DFT results

Crystal; Space group; Functional; Result
KCr2F6; I-4m2, tetragonal; r²SCAN+U; net spin moment 0.00 μ_B/atom
rubidium cadmium chloride; P4/mmm, tetragonal; r²SCAN+rVV10; "ρ 3.81 g/cm^3; cohesive energy E_c 3.00 eV atom⁻¹"